Simulation summary

* Al4PN3, sheet: RPBE (remark: doubtful: the cell and its end members may not have kept one structure) energy of mixing from AlN and AlP as such sheets 170.7 meV/atom